1. ordered InP0.5As0.25Sb0.25 (No. 6): DFT-PBE (remark: without LO-TO splitting) highest optical phonon frequency at Γ 288 cm-1
2. Br2 K5 N1 (No. 123): SevenNet-0 (machine-learned potential) Hill shear modulus 3.25 GPa, isotropic Young's modulus in the Voigt–Reuss–Hill (VRH) scheme 8.16 GPa, single-crystal elastic constant C11 11.87 GPa, single-crystal elastic constant C12 6.54 GPa, single-crystal elastic constant C13 2.41 GPa, single-crystal elastic constant C33 7.17 GPa
3. Ag5 In1 Sn2 (No. 25), +1.6% biaxial strain in the (010) plane: PET-OMAD-S (machine-learned potential) V/N 19.4 Å³/atom
4. Mn1 O3 Sb1 (No. 160), -3% biaxial strain in the (0001) plane: DFT-PBEsol lattice parameter a 5.378 angstrom, unit-cell parameter c 7.202 angstrom, crystallographic density D_x 6.204 g/cm^3, average nearest-neighbour interatomic distance 1.950 angstrom, smallest first-neighbour distance of antimony 2.084 angstrom, maximum first-shell Sb–neighbour separation r_max 2.084 angstrom
5. Mg2 O3 Zn1 (No. 164), -1% uniaxial strain along [0001]: PET-OMat-S (machine-learned potential) V/N 9.8 Å³/atom
6. Fe3PdN (Pm-3m), on the lattice of Fe3NiN: revPBE near-Fermi-level density of states (DOS, window half-width ≈ 0.2 eV) 0.770 states/eV per atom, near-E_F spin polarization -66.65 %, maximum atom-resolved spin moment 2.591 Bohr magnetons
7. HfTa2NbC4 (Cmmm), +1.5% uniaxial strain along [100]: DFT-PBE maximum first-shell Hf–neighbour separation r_max 2.287 angstrom, mean transverse strain ε_trans -0.355 %
8. trigonal Te (P3121), +1.2% biaxial strain in the (0001) plane: PET-OMAD-S+D3(BJ) (machine-learned potential) (remark: doubtful: it relaxed to a cell whose proportions differ from the given one's by over 8%) strain energy per atom 0.003 meV per atom, average in-plane normal stress (+ tensile, − compressive) -0.007 GPa